| Crystal | Functional | Remark | Result |
|---|---|---|---|
| CuAu(101)/zinc blende-type BP(110) | r2SCAN+rVV10 | this method failed its lab check | separation work 2.10 J/m^2; work of adhesion (capped at twice the metal surface energy) 2.10 J/m^2; equilibrium wetting angle θeq 61 ° |
| ZrAl₃(101)/Y₂BiO₂(103) | r2SCAN+rVV10 | - | ideal work of separation (W_sep) 2.03 J/m^2; minimum distance across the interface d_min 1.89 angstrom; contact potential across the interface 0.67 eV |
| Nb₃Sn(111)/TaO₂(100) | r2SCAN+rVV10 | - | ideal work of separation (W_sep) 2.21 J/m^2; minimum distance across the interface d_min 2.02 angstrom; contact potential across the interface -0.80 eV |
| Pt(001) on SnO2(100) (rutile structure) | r2SCAN+rVV10 | this method failed a lab check: a work of adhesion's change between two substrates | separation work 1.46 J/m^2; work of adhesion (capped at twice the metal surface energy) 1.46 J/m^2; equilibrium wetting angle θeq 115 ° |
| SnSe₂(0001)/BiO₂(111) | r2SCAN+rVV10 | - | ideal work of separation (W_sep) 0.48 J/m^2; minimum distance across the interface d_min 1.75 angstrom; interface dipole potential step ΔV -0.99 eV |
| NiAl(111)/AlB₂(0001) | r2SCAN+rVV10 | - | ideal work of separation (W_sep) 3.31 J/m^2; minimum distance across the interface d_min 2.22 angstrom; contact potential across the interface -0.10 eV |
| BaNiF₆(101̄0)/cubic C(100) | r2SCAN+rVV10 | - | ideal work of separation (W_sep) 1.40 J/m^2; minimum distance across the interface d_min 1.35 angstrom; interface dipole potential step ΔV 1.75 eV |
| W(110)/orthorhombic perovskite-type LaGaO₃(100) | r2SCAN+rVV10 | the interface didn't stay intact; this method failed a lab check: a work of adhesion's change between two substrates | separation work 2.39 J/m^2; work of adhesion (capped at twice the metal surface energy) 2.39 J/m^2; equilibrium wetting angle θeq 113 ° |
| Sr(111)/orthorhombic perovskite-type LaScO₃(100) | r2SCAN+rVV10 | this method failed a lab check: a work of adhesion's change between two substrates | separation work 0.92 J/m^2; work of adhesion (capped at twice the metal surface energy) 0.86 J/m^2; equilibrium wetting angle θeq 0 ° |
| Pnma Ca2Ge(011) on R3m GeTe(11-20) | r2SCAN+rVV10 | - | ideal work of separation (W_sep) 1.51 J/m^2; minimum distance across the interface d_min 2.30 angstrom; interface dipole potential step ΔV -2.08 eV |
| TaRu(101)/Nb₂O₅(100) | r2SCAN+rVV10 | this method failed a lab check: work of separation | ideal work of separation (W_sep) 2.33 J/m^2 |
| InPO₄(011)/HfO₂(010) (Pbca) | r2SCAN+rVV10 | - | ideal work of separation (W_sep) 1.70 J/m^2; minimum distance across the interface d_min 2.03 angstrom |
| orthorhombic perovskite BaTiO₃(100)/Bi₂TeO₅(100) | r2SCAN+rVV10 | - | ideal work of separation (W_sep) 1.28 J/m^2; minimum distance across the interface d_min 2.08 angstrom |
| P4/mmm FePt(001) on Fm-3m BaO(100) | r2SCAN+rVV10 | this method failed a lab check: work of separation | ideal work of separation (W_sep) 1.43 J/m^2 |
| Nb₃B₂(100)/LaCuO₂(011̄2) | r2SCAN+rVV10 | this method failed a lab check: work of separation | ideal work of separation (W_sep) 2.22 J/m^2 |
| Fm-3m Ag(110) on Pm-3m FeCo(110) | r2SCAN+rVV10 | - | ideal work of separation (W_sep) 2.86 J/m^2; minimum distance across the interface d_min 2.65 angstrom; contact potential across the interface -0.77 eV |
| RbO(001)/PbZrO₃(001) | r2SCAN+rVV10 | - | ideal work of separation (W_sep) 0.21 J/m^2; minimum distance across the interface d_min 3.13 angstrom; interface dipole potential step ΔV -0.56 eV |
| SrCO₃(101)/Lu₂O₃(100) | r2SCAN+rVV10 | - | ideal work of separation (W_sep) 1.43 J/m^2; minimum distance across the interface d_min 2.22 angstrom; interface dipole potential step ΔV -0.01 eV |
| Bi(011̄2)/GdNbO₄(110) | r2SCAN+rVV10 | this method failed a lab check: work of separation | ideal work of separation (W_sep) 0.57 J/m^2 |
| Ti(101̄0)/RuGa₂(010) | r2SCAN+rVV10 | this method failed a lab check: work of separation | ideal work of separation (W_sep) 4.35 J/m^2 |
| Pm-3m Ca3BiN(110) on P63/mmc LiNbO2(0001) | r2SCAN+rVV10 | - | ideal work of separation (W_sep) 1.00 J/m^2; minimum distance across the interface d_min 2.38 angstrom; interface dipole potential step ΔV 1.29 eV |
| R-3 CaPtF6(01-12) on Fm-3m Xe(111) | r2SCAN+rVV10 | - | ideal work of separation (W_sep) 0.10 J/m^2; minimum distance across the interface d_min 3.24 angstrom; interface dipole potential step ΔV -0.21 eV |
| Bi₄Si₃O₁₂(100)/SrTe(100) | r2SCAN+rVV10 | - | ideal work of separation (W_sep) 0.73 J/m^2; minimum distance across the interface d_min 2.34 angstrom; interface dipole potential step ΔV -0.11 eV |
| V₅Si₃(101)/K₂Pt(111) | r2SCAN+rVV10 | this method failed a lab check: work of separation | ideal work of separation (W_sep) 2.00 J/m^2 |